Computed values

r2SCAN+rVV10 run on Ba₂Br₂CdO₂ [#12] finished: barium 5p occupation number per atom = 6.0, band center ε_5p − E_VBM of occupied Ba states = -10.44 eV, cadmium 4d occupation number per atom = 9.9, band center ε_4d − E_VBM of occupied Cd states = -6.63 eV, oxygen 2p occupation number per atom = 5.4, band center ε_2p − E_VBM of occupied O states = -0.70 eV
r2SCAN+rVV10 run on BaZrAs2 [R-3m] finished: ε1 at 633 nm = 3.5, optical dielectric constant (imaginary part, 633 nm) = 12
DFT (r2SCAN) run on Ba3ZrSn2O9 [P-3m1] finished: ⟨q_Bader⟩(Ba) = 1.58 e, ⟨q_Bader⟩(Zr) = 2.64 e, ⟨q_Bader⟩(Sn) = 2.57 e, ⟨q_Bader⟩(O) = -1.39 e
DFT (r2SCAN) run on MgRh₂Zr₂ [#127] finished: wavelength of the reflectance dip = 440 nm, reflectance at the dip minimum = 45 %
r2SCAN+U run on Mg(VO)2(PO4)2 [C2/m] finished: VB1–VB2 splitting in the spin channel of the VBM = 0.17 eV
DFT (r2SCAN) run on InGaRhS4 [Imma] finished: indium 5s occupation number per atom = 0.9, occupied In 5s band centre relative to EF = -7.37 eV, indium 5p occupation number per atom = 1.5, gallium 4s occupation number per atom = 1.1, occupied Ga 4s band centre relative to EF = -7.59 eV, gallium 4p occupation number per atom = 1.6
DFT (r2SCAN) run on AuIn₄Ni [#123] finished: single-crystal elastic constant C11 = 127 GPa, single-crystal elastic constant C12 = 58.8 GPa, single-crystal elastic constant C13 = 66.2 GPa, single-crystal elastic constant C33 = 125 GPa, single-crystal elastic constant C44 = 34.8 GPa, single-crystal elastic constant C66 = 34.5 GPa
r2SCAN+rVV10 run on CoPd₂Rb₂S₄ [#69] finished: mean Bader atomic volume of rubidium = 27.1 Å^3, mean Bader atomic volume of cobalt = 13.2 Å^3, mean Bader atomic volume of palladium = 19.3 Å^3, mean Bader atomic volume of sulfur = 26.4 Å^3
DFT (r2SCAN) run on FNbO₂ [#74] finished: mh* along a = 4.5 m_0, hole effective mass along [010] = 10 m_0, effective mass of holes in the c direction = 11 m_0
DFT (r2SCAN) run on Ag₃Br₂S₂ [#12] finished: R(450 nm) = 17 %, R(550 nm) = 11 %, R(633 nm) = 12 %, R(650 nm) = 13 %
DFT (r2SCAN) run on C₂InNb₄P [#187] finished: Drude plasma frequency = 4.27 eV, root-mean-square Fermi velocity = 4.64 ×10⁵ m/s, ρ0λ product = 13.6 ×10⁻¹⁶ Ω m², smallest intraband plasma frequency = 3.02 eV, Drude plasma energy (maximum over directions) = 4.77 eV, product of bulk resistivity and mean free path (ρ0λ) along the optimal axis = 11.1 ×10⁻¹⁶ Ω m²
DFT (r2SCAN) run on GeTaV [#62] finished: Vzz(Ta) = 6.01 ×10²¹ V/m², asymmetry parameter of the electric field gradient at Ta = 0.85, abs(CQ) for Ta = 461 MHz, highest-frequency Ta NQR line = 91.1 MHz, Vzz(V) = -3.24 ×10²¹ V/m², asymmetry parameter of the electric field gradient at V = 0.45